crystal & system & functional & remark & result \\
\hline
WZ Al0.67Sc0.33N(0001) between (0001)-oriented ruthenium plates with no voltage across them & 10 cation planes thick, ordered alloy with zigzag chains of the rarer cation, hcp Ru strained to fit the film, abrupt single-domain model, at the interface that the polarization points toward & r²SCAN+rVV10 & not checked against measurements & d_int (last cation plane of the film to first plane of the electrode) 2.54 Å; rumpling of the electrode's first atomic plane 0.19 Å; areal Bader charge density of the nearer half of the electrode -4.23 e/nm²; average net Bader charge of the outermost N in the film -2.20 e; greatest out-of-plane protrusion of the film's N atoms past its interfacial cation layer -0.43 Å \\
a shorted capacitor of wurtzite ZnO (0001) between MoSi2(110) electrodes & 8 cation planes thick, tetragonal MoSi2 strained to fit the film, abrupt single-domain model, at the interface that the polarization points away from & r²SCAN+rVV10 & not checked against measurements; the electrode is strained by up to 5.6% & d_int (last cation plane of the film to first plane of the electrode) 2.91 Å; rumpling of the electrode's first atomic plane 0.90 Å; areal Bader charge density of the nearer half of the electrode 4.45 e/nm²; average net Bader charge of the outermost O in the film -1.32 e; greatest out-of-plane protrusion of the film's O atoms past its interfacial cation layer 0.76 Å \\
t-PbZr0.5Ti0.5O3(001) (space group P4mm) between Ir-terminated IrAl(001) electrodes in short circuit & 17 cation planes thick, ending in (Zr,Ti)O2, ordered alloy, CsCl-type IrAl strained to fit the film, abrupt single-domain model, at the interface that the polarization points away from & r²SCAN+rVV10 & not checked against measurements; the electrode is strained by up to 5.7% & d_int (last cation plane of the film to first plane of the electrode) 2.35 Å; rumpling of the electrode's first atomic plane 0.00 Å; areal Bader charge density of the nearer half of the electrode 1.66 e/nm²; average net Bader charge of the outermost O in the film -1.17 e; greatest out-of-plane protrusion of the film's O atoms past its interfacial cation layer 0.27 Å \\
short-circuited Ag/PbTiO3/Ag heterostructure (tetragonal P4mm film, all layers (001)-oriented) & 16 cation planes thick, ending in TiO2 below and PbO above, fcc Ag strained to fit the film, abrupt single-domain model, polarized toward the top interface, at the interface that the polarization points away from & r²SCAN+rVV10 & not checked against measurements; the electrode is strained by up to 5.0% & d_int (last cation plane of the film to first plane of the electrode) 2.58 Å; rumpling of the electrode's first atomic plane 0.01 Å; areal Bader charge density of the nearer half of the electrode 2.37 e/nm²; average net Bader charge of the outermost O in the film -1.18 e; greatest out-of-plane protrusion of the film's O atoms past its interfacial cation layer 0.34 Å \\
short-circuited Fe/BaTiO3/Fe heterostructure (tetragonal P4mm film, all layers (001)-oriented) & 16 cation planes thick, ending in TiO2 below and BaO above, bcc Fe strained to fit the film, abrupt single-domain model, polarized away from the top interface, reached by spontaneous reversal from the opposite polarity, at the interface that the polarization points toward & r²SCAN+rVV10 & not checked against measurements & d_int (last cation plane of the film to first plane of the electrode) 1.88 Å; rumpling of the electrode's first atomic plane 0.00 Å; areal Bader charge density of the nearer half of the electrode 2.23 e/nm²; mean magnetic moment in the electrode's first plane 2.92 μB; average net Bader charge of the outermost O in the film -1.27 e; greatest out-of-plane protrusion of the film's O atoms past its interfacial cation layer -0.05 Å \\
MFM capacitor at V = 0 (film: Pca21 Hf0.5Zr0.5O2 (001), both electrodes: TiN (111) with Ti termination) & 8 cation planes thick, ordered alloy, rock-salt TiN strained to fit the film, abrupt single-domain model, polarization counted from cubic fluorite, with Mo in place of the metal of the electrode's first plane at its top interface, polarized away from the top interface, at the interface that the polarization points away from & r²SCAN+rVV10 & not checked against measurements; the film became distorted at an interface & d_int (last cation plane of the film to first plane of the electrode) 2.64 Å; rumpling of the electrode's first atomic plane 0.21 Å; areal Bader charge density of the nearer half of the electrode 3.69 e/nm²; average net Bader charge of the outermost O in the film -1.27 e; greatest out-of-plane protrusion of the film's O atoms past its interfacial cation layer 1.64 Å \\
a shorted capacitor of wurtzite Ga0.67Sc0.33N (0001) between C-ended TiC(111) electrodes & 8 cation planes thick, ordered alloy with zigzag chains of the rarer cation, rock-salt TiC strained to fit the film, single domain, at the interface that the polarization points away from & r²SCAN+rVV10 & not checked against measurements; the electrode is strained by up to 6.3%; an electrode reconstructed; an interface reacted & d_int (last cation plane of the film to first plane of the electrode) 1.63 Å; rumpling of the electrode's first atomic plane 0.98 Å; areal Bader charge density of the nearer half of the electrode 2.83 e/nm²; average net Bader charge of the outermost N in the film -1.51 e; greatest out-of-plane protrusion of the film's N atoms past its interfacial cation layer 2.14 Å \\
a shorted capacitor of tetragonal (P4mm) PbZr0.5Ti0.5O3 (001) between TiC(001) electrodes & 17 cation planes thick, ending in (Zr,Ti)O2, ordered alloy, rock-salt TiC strained to fit the film, abrupt single-domain model, at the interface that the polarization points toward & r²SCAN+rVV10 & not checked against measurements; the electrode is strained by up to 7.7% & d_int (last cation plane of the film to first plane of the electrode) 2.29 Å; rumpling of the electrode's first atomic plane 0.33 Å; areal Bader charge density of the nearer half of the electrode -0.22 e/nm²; average net Bader charge of the outermost O in the film -1.29 e; greatest out-of-plane protrusion of the film's O atoms past its interfacial cation layer -0.19 Å \\
MFM capacitor at V = 0 (film: Pca21 HfO2 (001), both electrodes: TiN (111) with N termination) & 8 cation planes thick, rock-salt TiN strained to fit the film, abrupt single-domain model, polarization counted from cubic fluorite, at the interface that the polarization points away from & r²SCAN+rVV10 & not checked against measurements; an electrode reconstructed; the film reconstructed here & d_int (last cation plane of the film to first plane of the electrode) 3.52 Å; rumpling of the electrode's first atomic plane 1.76 Å; areal Bader charge density of the nearer half of the electrode 2.69 e/nm²; average net Bader charge of the outermost O in the film -1.27 e; greatest out-of-plane protrusion of the film's O atoms past its interfacial cation layer 1.34 Å \\
shorted capacitor of polar (Pca21) Hf0.5Zr0.5O2 (001) on Ti-ended TiN(111) and under Ta(110) & 8 cation planes thick, ordered alloy, rock-salt TiN and bcc Ta strained to fit the film, abrupt single-domain model, polarization counted from cubic fluorite, polarized toward the top interface, at the interface that the polarization points toward & r²SCAN+rVV10 & not checked against measurements & d_int (last cation plane of the film to first plane of the electrode) 2.64 Å; rumpling of the electrode's first atomic plane 0.64 Å; areal Bader charge density of the nearer half of the electrode 0.94 e/nm²; average net Bader charge of the outermost O in the film -1.33 e; greatest out-of-plane protrusion of the film's O atoms past its interfacial cation layer 1.08 Å \\
a shorted capacitor of wurtzite AlN (0001) between Pt(111) electrodes & 8 cation planes thick, fcc Pt strained to fit the film, abrupt single-domain model, with 1/3 N removed for each outermost cation at its top interface, polarized away from the top interface, at the interface that the polarization points toward & r²SCAN+rVV10 & not checked against measurements; an electrode reconstructed & d_int (last cation plane of the film to first plane of the electrode) 2.37 Å; rumpling of the electrode's first atomic plane 0.07 Å; areal Bader charge density of the nearer half of the electrode -6.90 e/nm²; average net Bader charge of the outermost N in the film -2.36 e; greatest out-of-plane protrusion of the film's N atoms past its interfacial cation layer -0.58 Å \\
a shorted capacitor of wurtzite Al0.67Sc0.33N (0001) on Pt(111) and under W(110) & 8 cation planes thick, ordered alloy with zigzag chains of the rarer cation, fcc Pt and bcc W strained to fit the film, abrupt single-domain model, polarized away from the top interface, at the interface that the polarization points toward & r²SCAN+rVV10 & not checked against measurements; an electrode reconstructed & d_int (last cation plane of the film to first plane of the electrode) 2.41 Å; rumpling of the electrode's first atomic plane 0.14 Å; areal Bader charge density of the nearer half of the electrode -5.41 e/nm²; average net Bader charge of the outermost N in the film -2.18 e; greatest out-of-plane protrusion of the film's N atoms past its interfacial cation layer -0.48 Å \\